Compound & Space group & Case & Functional & Remark & Result \\
\hline
bixbyite In2O3 & Ia-3 & Zn on In's site next to Zn on In's site, charge 0, on the In site with 6 O at 2.13 to 2.23 Å, atom: O with 1 O at 1.52 Å, 1 Zn at 2.06 Å and 2 In at 2.43 to 2.45 Å, 2.1 Å from the defect & HSE06 ΔSCF on r2SCAN geometries & such values missed their lab check & O 1s BE shift vs. pristine crystal 2.14 eV \\
amorphous ZrO$_2$ on an amorphous Al$_2$O$_3$ substrate & - & O atom (bonded to 4 Zr at 2.08 to 2.36 Å; 2.3 Å from the defect's centre; 5.9 Å into the amorphous ZrO2 from the interface) at an O vacancy (charge 0; 5.6 Å into the amorphous ZrO2 from the interface) in a stack & r2SCAN ΔSCF on HSE06 geometries & atoms' shifts narrowly missed their lab check; one small model of the interface & O 1s binding energy shift with respect to the same atom without the defect 0.07 eV \\
a-InGaO (In:Ga = 1:5) & - & O atom (neighbours Ga at 1.77 Å (which has 4 O), Ga at 1.78 Å (4 O); 2.34 Å from the defect) at interstitial H (charge -1; as H on metal; nearest metals In at 1.7 Å, Ga at 2.3 Å, Ga at 2.7 Å, Ga at 2.9 Å and Ga at 3.0 Å) & r2SCAN ΔSCF & not checked against measurements; a learned potential made the glass; usually not the lowest form at this charge; includes a lasting rearrangement of the glass; without the cell's charged background, about 0.2 eV higher per unit of positive charge & O 1s core-level shift (CLS) from the mean O binding energy in the pristine film -1.09 eV \\
polar-face SiO$_2$/4H-SiC interface model 4 & - & O atom (bonded to 1 H at 0.97 Å and 2 Si at 1.76 to 1.87 Å; bonded to the added H; 1.0 Å into the amorphous SiO2 from the interface at the Si face (0001) of 4H-SiC) at a regular C-C bond with added 2 H (charge +2; 0.1 Å into the 4H-SiC from the interface at the Si face (0001) of 4H-SiC) in a stack & HSE06 ΔSCF & atoms' shifts narrowly missed their lab check; one small model of the interface; a bond of the stack has broken; the named bond stays whole, and another breaks & O 1s core-level shift with respect to the mean binding energy in the interior of a-SiO$_2$ without the defect 3.36 eV \\
monoclinic hafnium dioxide & #14 & sulfur atom occupying an oxygen lattice site adjacent to a barium atom occupying a hafnium lattice site, charge 0, on the O site with 3 Hf at 2.04 to 2.14 Å, atom: O with 2 Hf at 1.99 to 2.02 Å and 1 Ba at 2.62 Å, 2.6 Å from the defect & r2SCAN ΔSCF & such values missed their lab check & oxygen 1s core-electron binding energy minus its value at the same site in the defect-free lattice -0.77 eV; O 1s core-level shift with respect to the site-averaged pristine bulk value -1.01 eV; O 1s BE shift due to initial-state effects, relative to the same lattice site in the pristine bulk -0.58 eV; final-state contribution to the O 1s core-level shift relative to the same site in the perfect crystal -0.19 eV \\
amorphous In-Ga-Zn-O (In:Ga:Zn = 2:3:1) & - & O atom (neighbours Ga at 1.81 Å (which has 4 O), In at 2.11 Å (6 O), In at 2.15 Å (5 O)), defect-free, quenched sample 8 & LAK ΔSCF on r2SCAN geometries & not checked against measurements; a learned potential made the glass & O 1s core-level shift (CLS) from the mean O binding energy in the pristine film 0.13 eV \\
amorphous SiO2 with 4.1 OH per nm² & - & O atom (in a molecule with no bond to the surface; bonded to H and C; accepting 2 H bonds from O, donating an H bond to O) of intact adsorbed tBuOH, coverage 0.69 per nm² & HSE06 ΔSCF on r2SCAN+rVV10 geometries & not checked against measurements; one small patch, and a learned potential made the glass; the surface is metastable, as it has a lower form & core-level O 1s binding-energy shift (relative to O bonded to H and C in gaseous tBuOH) 0.44 eV \\
hydroxyl-covered hexagonal La$_2$O$_3$(0001) bearing 10.0 OH groups per square nanometer & - & surface O atom (bonded to O and 5 La; 3.5 Å below the adsorbate-free surface's top heavy atom) beside reacted ClF3 (split into ClF2 (on La) and F (on La)), coverage 0.83 per nm² & HSE06 ΔSCF on r2SCAN+rVV10 geometries & its lab check passed, but had no case like this; one of several forms of this termination; the surface is metastable, as it has a lower form; the substrate's O line converged slowly; other products may be lower; a little less sure, as it converged slowly & XPS chemical shift of O 1s from the substrate component 3.15 eV \\
CH$_3$/Si(111) (1 ML, atop) & - & O atom (in HO2Ru; bonded to Ru) of reacted RuO4 (split into HORu (with H from the slab, on C) and 3 × O (on Si)), coverage 0.87 per nm² & HSE06 ΔSCF on r2SCAN+rVV10 geometries & not checked against measurements; other products may be lower; less sure, as electrons probably drifted into a level that the hole pulls down & ΔBE(O 1s) vs. O bonded to Ru in RuO$_4$(g) -5.79 eV \\
amorphous HfO2 on amorphous InGa3Zn2O8 & - & O atom (bonded to 1 Ga at 1.79 Å and 2 Zn at 1.93 to 1.94 Å; 2.5 Å from the defect's centre; 0.5 Å into the amorphous InGa3Zn2O8 from the interface) at an O vacancy with added 2 F (charge 0; 2.4 Å into the amorphous InGa3Zn2O8 from the interface) in a stack & r2SCAN ΔSCF on HSE06 geometries & atoms' shifts narrowly missed their lab check; one small model of the interface & O 1s core-level shift with respect to the mean binding energy in the interior of a-InGa$_3$Zn$_2$O$_8$ without the defect -0.54 eV \\
hafnium zirconate (HfZrO$_4$) & #7 & oxygen self-interstitial adjacent to a tantalum atom occupying a hafnium lattice site, polar orthorhombic phase, Hf and Zr in alternate (001) planes, charge +1, on the O site with 2 Zr at 2.04 to 2.16 Å and 1 Hf at 2.13 Å, atom: O with 1 O at 1.45 Å, 2 Zr at 2.10 to 2.14 Å and 1 Hf at 2.70 Å, part of the defect & r2SCAN ΔSCF & such values missed their lab check & O 1s core-level shift with respect to the site-averaged pristine bulk value 2.41 eV; initial-state term of ΔE$_B$(O 1s) (reference: mean over O sites in the perfect lattice) 2.36 eV; final-state term of the O 1s CLS (referenced to the mean of all O sites in the defect-free bulk) 0.05 eV \\
a-GaZnO (Ga:Zn = 5:1) & - & O atom (of a hydroxyl; neighbours Ga at 1.96 Å (which has 4 O), Ga at 2.04 Å (5 O); H at 0.966 Å; 0.97 Å from the defect) at interstitial H (charge -1; as a hydroxyl; nearest metals Ga at 2.5 Å, Zn at 2.5 Å, Ga at 2.6 Å, Ga at 2.7 Å and Ga at 2.9 Å) & LAK ΔSCF on r2SCAN geometries & a learned potential made the glass; metals trap two of the electrons; without the cell's charged background, about 0.2 eV higher per unit of positive charge & O 1s core-level shift (CLS) from the mean O binding energy in the pristine film 0.12 eV \\
Hf$_{0.5}$Zr$_{0.5}$O$_2$ (orthorhombic, (100) orientation) on SiO$_2$ (amorphous) & - & O atom (bonded to 1 Si at 1.62 Å and 1 Hf at 2.11 Å with an angle of 100°; 4.8 Å from the defect's centre; 0.8 Å into the amorphous SiO2 from the interface) at an O vacancy with 2 La in place of Hf and Zr beside it (charge -2; 0.8 Å into the orthorhombic Hf0.5Zr0.5O2 from the interface) in a stack & PBEsol ΔSCF on HSE06 geometries & atoms' shifts narrowly missed their lab check; one small model of the interface; the alloy is an ordered stand-in; includes this model's interface dipole & O 1s binding-energy shift relative to the defect-free orthorhombic Hf$_{0.5}$Zr$_{0.5}$O$_2$ mean line -0.25 eV; initial-state part of the O 1s shift relative to the mean line inside the orthorhombic Hf$_{0.5}$Zr$_{0.5}$O$_2$ without the defect -0.87 eV; final-state contribution to the O 1s core-level shift relative to the average line inside defect-free orthorhombic Hf$_{0.5}$Zr$_{0.5}$O$_2$ 0.62 eV \\
bare a-Al$_2$O$_3$ surface & - & O atom (in C2H3O2; bonded to C, and to Al of the surface) of reacted acetic acid (split into C2H3O2 (on Al) and H (on O)), coverage 0.90 per nm² & r2SCAN ΔSCF on r2SCAN+rVV10 geometries & not checked against measurements; one small patch, and a learned potential made the glass; other products may be lower & ΔBE(O 1s) vs. O bonded to C in AcOH(g) -0.13 eV; O 1s binding-energy shift excluding final-state relaxation, relative to O bound to C in gaseous AcOH 0.94 eV; final-state contribution to the O 1s core-level shift relative to O bonded to C in gas-phase AcOH -1.07 eV \\
amorphous HfO$_2$ on an amorphous In$_3$GaZn$_2$O$_8$ substrate & - & O atom (bonded to 1 H at 0.98 Å and 2 Hf at 2.22 to 2.32 Å; bonded to the added H; 5.7 Å into the amorphous HfO2 from the interface) at interstitial H (charge +1; 5.6 Å into the amorphous HfO2 from the interface) in a stack & r2SCAN ΔSCF on HSE06 geometries & atoms' shifts narrowly missed their lab check; one small model of the interface & O 1s binding energy shift with respect to the same atom without the defect 2.13 eV \\
clean Cu$_2$O(111) surface & - & O atom (bonded to H and C, and to Cu of the surface; donating an H bond to O) of intact adsorbed MeOH, coverage 0.81 per nm² & r2SCAN ΔSCF on r2SCAN+rVV10 geometries & not checked against measurements; another termination may be more stable; the surface is metastable, as it has a lower form; includes a rearrangement of the slab & O 1s BE shift from O bonded to H and C in methanol vapor -0.16 eV; initial-state part of the O 1s shift (relative to O bonded to H and C in gaseous MeOH) 2.50 eV; final-state (screening) part of the O 1s shift (relative to O bonded to H and C in gaseous MeOH) -2.66 eV \\
a-InZnO (In:Zn = 1:5) & - & O atom (neighbours Zn at 1.91 Å (which has 4 O), Zn at 1.92 Å (4 O), Zn at 1.95 Å (3 O), Zn at 2.01 Å (4 O); 2.63 Å from the defect) at an O vacancy holding one H (charge +1; as H on metal; the missing O was bonded to 4 Zn; nearest metals Zn at 1.9 Å, Zn at 2.0 Å, Zn at 2.0 Å, Zn at 2.6 Å and In at 3.0 Å) & r2SCAN ΔSCF & not checked against measurements; a learned potential made the glass; without the cell's charged background, about 0.2 eV higher per unit of positive charge & O 1s core-level shift (CLS) from the mean O binding energy in the pristine film 0.34 eV \\
amorphous Ga-Zn oxide (Ga:Zn = 1:1) & - & O atom (neighbours Ga at 1.83 Å (which has 4 O), Zn at 1.88 Å (3 O), Zn at 1.95 Å (4 O)), defect-free, quenched sample 3 & r2SCAN ΔSCF & not checked against measurements; a learned potential made the glass & O 1s core-level shift (CLS) from the mean O binding energy in the pristine film -0.11 eV \\
amorphous InGaZnO$_4$ with an amorphous SiO$_2$ overlayer (model #2) & - & O atom (bonded to 1 Si at 1.61 Å, 1 Zn at 1.97 Å and 1 In at 2.37 Å; 5.7 Å from the defect's centre; 0.1 Å into the amorphous SiO2 from the interface) at an O vacancy with added H (charge +1; 1.0 Å into the amorphous InGaZnO4 from the interface) in a stack & r2SCAN ΔSCF on HSE06 geometries & atoms' shifts narrowly missed their lab check; one small model of the interface; includes a wider rearrangement of the stack & O 1s binding energy shift with respect to the same atom without the defect 0.16 eV \\
amorphous Ga2O3 & - & O atom (neighbours Ga at 1.86 Å (which has 4 O), Ga at 1.87 Å (4 O), Ga at 1.92 Å (4 O); 2.36 Å from the defect) at an O vacancy (charge 0; the missing O was bonded to 3 Ga; nearest metals Ga at 1.6 Å, Ga at 1.8 Å, Ga at 2.1 Å, Ga at 3.1 Å and Ga at 3.3 Å) & LAK ΔSCF on r2SCAN geometries & not checked against measurements; a learned potential made the glass & O 1s core-level shift (CLS) from the mean O binding energy in the pristine film 0.03 eV \\
amorphous In-Ga-Zn-O (In:Ga:Zn = 3:1:1) & - & O atom (of those within 4 Å) whose 1s level changes most at an O vacancy holding one H (charge -1; with two electrons trapped on metals) & HSE06 ΔSCF on r2SCAN geometries & not checked against measurements; a learned potential made the glass; without the cell's charged background, about 0.2 eV higher per unit of positive charge; most sites may ionize in a larger cell; some sites aren't minima in HSE06; some sites include a lasting rearrangement of the glass; most sites are probably less stable than at charge +1 & mean shift in O 1s core-electron binding energy (ΔCEBE) across 30 sites, measured from the oxygen average in the defect-free film -0.44 eV; lowest of 30 site-resolved oxygen 1s binding-energy shifts, with the oxygen mean in the defect-free film taken as zero -1.56 eV; highest of 30 site-resolved oxygen 1s binding-energy shifts, with the oxygen mean in the defect-free film taken as zero 0.61 eV; ΔE$_B$(O 1s) averaged over the 3 sites with a first coordination shell of 2 In and 1 Ga, measured from the mean O value in the film without defects 0.00 eV; ΔE$_B$(O 1s) averaged over the 3 sites with a first coordination shell of 2 In and 1 Zn, measured from the mean O value in the film without defects -1.13 eV; mean O 1s core-level binding-energy shift over the 4 sites bonded to 3 In (relative to the O mean in the defect-free film) -0.64 eV \\
a-HfO$_2$ on monolayer WS$_2$ & - & O atom (bonded to 2 Hf at 1.96 Å with an angle of 138°; 3.0 Å from the defect's centre; 1.7 Å into the amorphous HfO2 from the interface) at an O dangling bond (backed by one Hf) with F in place of the O (charge 0; 1.5 Å into the amorphous HfO2 from the interface) in a stack & PBEsol ΔSCF on HSE06+D3(BJ) geometries & atoms' shifts narrowly missed their lab check; one small model of the interface & O 1s core-level shift with respect to the mean binding energy in the interior of a-HfO$_2$ without the defect -0.67 eV; O 1s core-level shift in the initial-state approximation, relative to the average for atoms inside the amorphous HfO$_2$ in the absence of the defect -0.56 eV; final-state shift ΔE$_{FS}$(O 1s) vs. the mean line inside a-HfO$_2$ without the defect -0.11 eV \\
bare Pd(111) & - & O atom (in OH; bonded to H, and to Pd of the surface; accepting an H bond from O) of reacted H2O2 (split into 2 × OH (on Pd)), coverage 0.95 per nm² & RPBE ΔSCF on r2SCAN+rVV10 geometries & not checked against measurements; other products may be lower & vacuum-referenced O 1s binding-energy shift ΔE$_b$ (adsorbate-free work function φ added) from O attached to H and O in gaseous H$_2$O$_2$ -6.22 eV \\
amorphous HfO2 on amorphous Al2O3 & - & O atom (bonded to 2 Hf at 1.93 to 1.96 Å with an angle of 151°; 4.8 Å from the defect's centre; 4.7 Å into the amorphous HfO2 from the interface) at an O vacancy (charge 0; 0.5 Å into the amorphous HfO2 from the interface) in a stack & HSE06 ΔSCF & atoms' shifts narrowly missed their lab check; one small model of the interface & O 1s binding energy shift with respect to the same atom without the defect 0.16 eV \\
bare GaAs(110) & - & O atom (bonded to C and Si; one of 2 alike) of intact adsorbed Si(OEt)4, coverage 0.74 per nm² & r2SCAN ΔSCF on r2SCAN+rVV10 geometries & not checked against measurements & O 1s XPS chemical shift with respect to gaseous tetraethyl orthosilicate (O bonded to C and Si) 0.30 eV; initial-state part of the O 1s shift (relative to O bonded to C and Si in gaseous Si(OEt)4) 1.64 eV; final-state (screening) part of the O 1s shift (relative to O bonded to C and Si in gaseous Si(OEt)4) -1.34 eV \\
(0001) surface of AlN with three fluorine atoms for every four outermost aluminum atoms & - & O atom (bonded to H and C, and to Al of the surface; donating an H bond to F) of intact adsorbed MeOH, coverage 1.00 per nm² & r2SCAN ΔSCF on r2SCAN+rVV10 geometries & not checked against measurements; the slab has an unscreened polarization field; a bond of the surface opens & O 1s BE shift from O bonded to H and C in methanol vapor 1.02 eV; initial-state part of the O 1s shift (relative to O bonded to H and C in gaseous MeOH) 2.90 eV; final-state (screening) part of the O 1s shift (relative to O bonded to H and C in gaseous MeOH) -1.88 eV \\
orthorhombic Hf0.5Zr0.5O2(100) on amorphous Al2O3 & - & O atom (bonded to 2 Al at 1.85 to 1.94 Å, 1 Hf at 2.32 Å and 1 Zr at 2.34 Å; 2.4 Å from the defect's centre; 0.3 Å into the amorphous Al2O3 from the interface) at an O vacancy (charge -1; spin moment 1 μB; at the interface) in a stack & PBEsol ΔSCF on HSE06 geometries & atoms' shifts narrowly missed their lab check; one small model of the interface; the alloy is an ordered stand-in; the mean of any spin-split line & O 1s binding energy shift with respect to the same atom without the defect -0.20 eV \\
amorphous In-Zn oxide (In:Zn = 1:3) & - & O atom (neighbours Zn at 1.95 Å (which has 4 O), Zn at 2.03 Å (5 O), Zn at 2.11 Å (4 O), In at 2.19 Å (5 O); 1.75 Å from the defect) at an O vacancy (charge +2; the missing O was bonded to 1 In and 2 Zn; nearest metals Zn at 2.2 Å, In at 2.2 Å, Zn at 2.2 Å, Zn at 2.5 Å and Zn at 2.8 Å) & HSE06 ΔSCF on r2SCAN geometries & not checked against measurements; a learned potential made the glass; without the cell's charged background, about 0.2 eV higher per unit of positive charge & O 1s core-level shift (CLS) from the mean O binding energy in the pristine film 0.12 eV \\
amorphous In-Ga-Zn oxide (In:Ga:Zn = 1:4:1) & - & O atom (neighbours Ga at 1.80 Å (which has 4 O), Ga at 2.00 Å (5 O), In at 2.15 Å (6 O); 3.67 Å from the defect) at an O vacancy holding one H (charge -1; as H on metal; the missing O was bonded to 1 In, 2 Ga and 1 Zn; nearest metals Ga at 1.7 Å, Zn at 2.1 Å, In at 2.3 Å, Ga at 2.6 Å and Ga at 3.4 Å) & LAK ΔSCF on r2SCAN geometries & not checked against measurements; a learned potential made the glass; metals trap two of the electrons, and in HSE06 such forms are almost never as stable as charge +1; includes a lasting rearrangement of the glass; without the cell's charged background, about 0.2 eV higher per unit of positive charge & O 1s core-level shift (CLS) from the mean O binding energy in the pristine film -0.51 eV \\
amorphous Al2O3 on amorphous InGaZnO4 & - & O atom (bonded to 4 Al at 1.77 to 2.11 Å; 4.1 Å from the defect's centre; 4.5 Å into the amorphous Al2O3 from the interface) at an O vacancy (charge +2; 0.4 Å into the amorphous Al2O3 from the interface) in a stack & HSE06 ΔSCF & atoms' shifts narrowly missed their lab check; one small model of the interface; includes a wider rearrangement of the stack; an unsure alignment; atoms move off their sites & O 1s core-level shift with respect to the mean binding energy in the interior of a-Al$_2$O$_3$ without the defect 0.83 eV \\
amorphous In-Ga-Zn-O (In:Ga:Zn = 3:2:1) & - & O atom (neighbours In at 2.06 Å (which has 4 O), In at 2.21 Å (5 O), In at 2.21 Å (6 O), In at 2.37 Å (6 O); 2.76 Å from the defect) at an O vacancy (charge +2; the missing O was bonded to 4 In; nearest metals In at 2.2 Å, In at 2.4 Å, In at 2.5 Å, In at 2.5 Å and In at 3.0 Å) & HSE06 ΔSCF on r2SCAN geometries & not checked against measurements; a learned potential made the glass; without the cell's charged background, about 0.2 eV higher per unit of positive charge & O 1s core-level shift (CLS) from the mean O binding energy in the pristine film 0.55 eV \\
HfO$_2$/SiO$_2$/(110) Si heterostructure & - & O atom (bonded to 3 Hf at 2.02 to 2.29 Å; 2.5 Å from the defect's centre; 4.5 Å into the amorphous HfO2 from the SiO2/HfO2 interface nearest the channel's lower face) at an O vacancy (charge 0; 4.8 Å into the amorphous HfO2 from the SiO2/HfO2 interface nearest the channel's upper face) in a stack & HSE06 ΔSCF & atoms' shifts narrowly missed their lab check; one small model of the interface; includes this model's interface dipole & O 1s core-electron binding energy (CEBE) minus its mean inside the amorphous SiO$_2$ on the channel's top face without the defect -1.59 eV \\